With r2SCAN+rVV10, we obtain for ScAsTe in Pnma, #62 a lowest antisite pair formation energy of 1.11 eV.

Calculations on Lu2EuO4 in Pnma, #62 with DFT (PBEsol) yield a f-electron excitation energy to the unoccupied bands in the Hubbard-I approximation of 1.9 eV.